Simulation summary

formula  space group  system  method  remark  result
Sc4AlN5  C2/m, monoclinic  under biaxial strain of -1% in the (010) plane  PET-OMat-S (machine-learned potential)  -  total energy per atom referenced to zero strain 3.195 meV per atom; average in-plane normal stress (+ tensile, − compressive) -4.719 GPa
Re3Fe3Pt2  Amm2, orthorhombic  ε = -4.5% along [001], all other strain components zero  PET-OMat-S (machine-learned potential)  -  total energy per atom referenced to zero strain 31.63 meV per atom; tension-positive uniaxial stress -18.86 GPa
NbZrCN  P4/mmm, tetragonal  -1.5% uniaxial strain parallel to [100]  DFT-r2SCAN  doubtful: it includes the strain energy of another functional's geometry  total energy per atom referenced to zero strain 7.775 meV per atom
Cu  -  under biaxial strain of -1.5% in the (110) plane  PET-OMAD-S (machine-learned potential)  -  total energy per atom referenced to zero strain 4.131 meV per atom; average in-plane normal stress (+ tensile, − compressive) -3.894 GPa
BN  Fmm2, orthorhombic  ε = +2% along [010], all other strain components zero  GFN1-xTB (tight binding)  -  total energy per atom referenced to zero strain 0.113 meV per atom; tension-positive uniaxial stress 0.184 GPa
GeSi5  Imm2, orthorhombic  +3% uniaxial strain parallel to [001]  revPBE  -  total energy per atom referenced to zero strain 6.921 meV per atom; tension-positive uniaxial stress 3.573 GPa
Co3Ag  Pmmm, orthorhombic  under biaxial strain of -3% in the (001) plane  DFT-PBEsol  doubtful  total energy per atom referenced to zero strain 17.42 meV per atom
Fe3CoNi2  C2/m, monoclinic  -1% uniaxial strain parallel to [001]  EAM (force field)  -  total energy per atom referenced to zero strain 0.359 meV per atom; tension-positive uniaxial stress -1.086 GPa
B2 CoGa  -  under biaxial strain of +1% in the (110) plane  SevenNet-0 (machine-learned potential)  -  total energy per atom referenced to zero strain 2.104 meV per atom; average in-plane normal stress (+ tensile, − compressive) 2.694 GPa
HfSi2O6  C222, orthorhombic  shear strain of +3% between the [001] and [100] directions  PET-OMat-S (machine-learned potential)  -  total energy per atom referenced to zero strain 0.436 meV per atom; shear component of the stress tensor 0.473 GPa
KCoNiIn9  P-6m2, hexagonal  under biaxial strain of -1.2% in the (10-10) plane  DFT-PBEsol  -  total energy per atom referenced to zero strain 2.416 meV per atom; average in-plane normal stress (+ tensile, − compressive) -1.171 GPa
Pb8SeTe7  C2/m, monoclinic  ε = +1.6% along [010], all other strain components zero  DFT-PBE  -  total energy per atom referenced to zero strain 1.859 meV per atom; tension-positive uniaxial stress 1.071 GPa
PtTe2  -  2D slab, isotropic in-plane strain of +1%  PET-OMAD-S (machine-learned potential)  -  total energy per atom referenced to zero strain 1.698 meV per atom; mean in-plane stress (σxx + σyy)/2 (negative in compression) 0.597 N/m
B1 BaTe  -  ε = -4.5% along [111], all other strain components zero  PET-OMat-S (machine-learned potential)  -  total energy per atom referenced to zero strain 12.35 meV per atom; tension-positive uniaxial stress -1.983 GPa
PtSSe  -  2D slab, isotropic in-plane strain of +3%  DFT-r2SCAN  -  total energy per atom referenced to zero strain 22.77 meV per atom; mean in-plane stress (σxx + σyy)/2 (negative in compression) 3.091 N/m
MgPd3  Cmmm, orthorhombic  -1.2% uniaxial strain parallel to [001]  MACE-MPA-0 (machine-learned potential)  -  total energy per atom referenced to zero strain 0.520 meV per atom; tension-positive uniaxial stress -0.920 GPa